DFT results

When AlInO3 (space group C2/m, monoclinic) (ε_[001] = +1.5%, uniaxial) is calculated with GGA-PBEsol, the electron effective mass m* is 0.28 m_e.

When calcium titanium trioxide (CaTiO3) (space group Pm-3m, cubic) (fixed CaZrO3 cell) is calculated with GGA-PBE (remark: doubtful), the electron effective mass m* is 0.68 m_e.

When willemite-II Si3N4 (space group I-43d) (-4.5% biaxial strain in the (110) plane) is calculated with GFN1-xTB (tight binding), the electron effective mass m* is 0.71 m_e. When Si3N4 (amorphous) is measured, the electron mass is 0.5 m_e (film, approximate value).

When Br2CaCl2Mg (space group Cm, monoclinic) is calculated with DFT-LDA, the electron effective mass m* is 0.42 m_e.

When an ultrathin sheet of BiSbSe3 is calculated with GGA-PBEsol, the electron effective mass m* is 0.11 m_e.

When HfLaLiO6Ti (space group F-43m, cubic) is calculated with r²SCAN (remark: doubtful), the electron effective mass m* is 0.67 m_e.

We ran GGA-PBE on In3AlO6 (space group Cm) and found that its electron effective mass m* is 0.18 m_e.

We ran GGA-PBE on Ca2IP (space group R-3m, rhombohedral) and found that its electron effective mass m* is 0.49 m_e.

We ran GGA-PBE on MgZnW2O8 (space group P2) (+2.4% uniaxial strain along [001]) and found that its electron effective mass m* is 2.22 m_e.

We ran r2SCAN+D3(BJ) on Al4As3P (space group Pmm2, orthorhombic) ((001)-plane biaxial strain: +3%) and found that its electron effective mass m* is 0.35 m_e.

We ran DFT-LDA on O2SnZn (space group P4mm, tetragonal) (remark: doubtful) and found that its electron effective mass m* is 0.34 m_e.

We ran GGA-PBE on Ge2N4Sn (space group P21/m, monoclinic) and found that its electron effective mass m* is 0.17 m_e.

When MgS (space group P63mc) (+2% biaxial strain in the (0001) plane) is calculated with r²SCAN, the electron effective mass m* is 0.28 m_e.

When GaInSTe (space group Pmn21, orthorhombic) (ε_[100] = -3%, uniaxial) is calculated with RPBE (remark: doubtful), the electron effective mass m* is 0.30 m_e.

We ran r²SCAN on C5Si4Sn (space group I-4m2, tetragonal) and found that its electron effective mass m* is 0.29 m_e.

We ran rVV10 on GeS4SbSc (space group R3m, rhombohedral) (remark: doubtful) and found that its electron effective mass m* is 0.92 m_e.

We ran revTPSS on C2CdMgS6 (space group R-3, rhombohedral) and found that its electron effective mass m* is 0.51 m_e.

We ran r2SCAN+D3(BJ) on GaInSSe (space group Cm, monoclinic) and found that its electron effective mass m* is 0.24 m_e.

We ran DFT-LDA on MoS4W (space group Pm, monoclinic) (remark: doubtful) and found that its electron effective mass m* is 0.59 m_e.

When GaNaTe2 (space group I-42d, tetragonal) (fixed AgGaTe2 cell) is calculated with GGA-PBEsol, the electron effective mass m* is 0.23 m_e.

When AlAs3BGa (space group C2221, orthorhombic) is calculated with WC, the electron effective mass m* is 0.33 m_e.

We ran GGA-PBEsol on Zr2SnPtS8 (space group C2/c) and found that its electron effective mass m* is 0.74 m_e.

We ran AM05 on AlBiO3 (space group R3m, rhombohedral) ([11-20] axis strained by +1.5%, remaining dimensions unchanged) (remark: doubtful) and found that its electron effective mass m* is 0.32 m_e.

We ran r²SCAN on rhombohedral GaLaO3 (space group R-3c) and found that its electron effective mass m* is 0.48 m_e.

When Sr2ZrSnO6 (space group I4/m) is calculated with DFT-LDA, the electron effective mass m* is 0.51 m_e.

When KO5V2 (space group Pmmn, orthorhombic) is calculated with r²SCAN (remark: doubtful), the electron effective mass m* is 7.01 m_e.

When Ba2AlTaO6 (space group P4/mmm) (+2% biaxial strain in the (001) plane, other dimensions held) is calculated with GGA-PBEsol (remark: doubtful), the electron effective mass m* is 0.43 m_e.

When AlGa4In3P8 (space group Pm, monoclinic) is calculated with r2SCAN+rVV10, the electron effective mass m* is 0.17 m_e.

When SrCaTi2O6 (space group I-42m) (+0.8% biaxial strain in the (001) plane) is calculated with DFT-LDA (remark: doubtful), the electron effective mass m* is 0.79 m_e.

We ran GGA-PBEsol on scandium orthotantalate (ScTaO4) (space group I-4m2, tetragonal) and found that its electron effective mass m* is 0.47 m_e.

We ran GGA-PBE on Ge2O8PbSi (space group C2, monoclinic) (ε_[100] = +1%, uniaxial) and found that its electron effective mass m* is 0.69 m_e.

We ran GGA-PBEsol on InScN2 (space group P3m1) (-1% biaxial strain in the (0001) plane) and found that its electron effective mass m* is 0.21 m_e.